Compound & Symmetry & Method & Remark & Excess enthalpy over a mechanical mixture of Amm2 Sr3BaHF7 and Amm2 Pb3BaHF7 [meV atom⁻¹] \\
\hline
SrPb2BaHF7 & Amm2 & GGA-PBE & doubtful: it includes the strain energy of another functional's geometry & -12.21 \\